{"compound": "Li2AuTl", "space_group": "F-43m", "system": "holes", "method": "r2SCAN+SOC", "remark": "The undoped crystal's own electrons and holes change the coefficient by 10 μV/K or more up to 10²¹ per cm³ at 300 K, up to 10²¹ at 600 K and up to 10²¹ at 900 K, and the second set's often at heavier doping and lower temperature too. Those values, of which some even have their sign reversed, hang on the overlap, and on giving electrons and holes the same relaxation time. r2SCAN can close a real gap. HSE06 gives these bands no gap", "thermoelectric power (TEP) at 900 K with doping of 1e+18 per cubic centimetre [uV/K]": -1, "thermoelectric power (TEP) at 900 K with doping of 1e+19 per cubic centimetre [uV/K]": -1, "thermoelectric power (TEP) at 900 K with doping of 1e+20 per cubic centimetre [uV/K]": -1, "thermoelectric power (TEP) at 900 K with doping of 1e+21 per cubic centimetre [uV/K]": -2}
{"compound": "ScGa(BO3)2", "space_group": "R-3, #148", "system": "n-type carriers", "method": "HSE06+SOC", "thermoelectric power (TEP) at 600 K with doping of 1e+18 per cubic centimetre [uV/K]": -799, "thermoelectric power (TEP) at 600 K with doping of 1e+19 per cubic centimetre [uV/K]": -600, "thermoelectric power (TEP) at 600 K with doping of 1e+20 per cubic centimetre [uV/K]": -403, "thermoelectric power (TEP) at 600 K with doping of 1e+21 per cubic centimetre [uV/K]": -217}
{"compound": "strontium oxyorthosilicate", "space_group": "P4/ncc, #130", "system": "n-type carriers", "method": "HSE06+SOC", "thermoelectric power (TEP) at 300 K with doping of 1e+18 per cubic centimetre [uV/K]": -379, "thermoelectric power (TEP) at 300 K with doping of 1e+19 per cubic centimetre [uV/K]": -190, "thermoelectric power (TEP) at 300 K with doping of 1e+20 per cubic centimetre [uV/K]": -61}
{"compound": "tarbuttite (zinc hydroxide phosphate)", "system": "holes", "method": "HSE06+SOC", "thermoelectric power (TEP) at 600 K with doping of 1e+18 per cubic centimetre [uV/K]": 786, "thermoelectric power (TEP) at 600 K with doping of 1e+19 per cubic centimetre [uV/K]": 588, "thermoelectric power (TEP) at 600 K with doping of 1e+20 per cubic centimetre [uV/K]": 390, "thermoelectric power (TEP) at 600 K with doping of 1e+21 per cubic centimetre [uV/K]": 192}
{"compound": "Ti3O3N2", "space_group": "Cmc21, #36", "system": "evaluated at temperature T = 600 K", "method": "r2SCAN", "κ_lat [W/m-K]": 4.4, "lattice contribution to thermal conductivity in the isotopically pure limit [W/m-K]": 4.4, "lattice thermal conductivity at a grain size of 100 nm [W/m-K]": 3.5, "lattice thermal diffusivity [mm²/s]": 1.3, "constant-volume heat capacity [MJ/(m³ K)]": 3.28, "heat-capacity-weighted mean anharmonic linewidth relative to frequency (%)": 6.3}
{"compound": "Sr2AlSbTe5", "space_group": "Cmc21", "method": "r2SCAN+rVV10", "remark": "without LO-TO splitting", "highest-frequency Γ mode without LO–TO splitting [cm⁻¹]": 353}
{"compound": "B2 TiFe", "method": "r2SCAN+SOC", "remark": "The undoped crystal's own electrons and holes change the coefficient by 10 μV/K or more up to 10²¹ per cm³ at 300 K, up to 10²¹ at 600 K and up to 10²¹ at 900 K, and the second set's often at heavier doping and lower temperature too. Those values hang on the overlap, and on giving electrons and holes the same relaxation time. HSE06 gives these bands no gap", "equilibrium electron-hole pair density of the undoped crystal at 300 K [cm^-3]": 2.4e+21, "equilibrium electron-hole pair density of the undoped crystal at 600 K [cm^-3]": 2.4e+21, "equilibrium electron-hole pair density of the undoped crystal at 900 K [cm^-3]": 2.5e+21}
{"compound": "YRu4Sn6", "space_group": "I-42m, #121", "method": "r2SCAN", "frequency of the highest phonon mode [cm⁻¹]": 274, "phonon band centre [cm⁻¹]": 146, "Debye temperature θD from the average phonon frequency [K]": 280, "largest phonon band gap [cm⁻¹]": 0, "zero-point energy (ZPE) [meV/atom]": 27.1, "cV(298 K) [J g⁻¹ K⁻¹]": 0.217}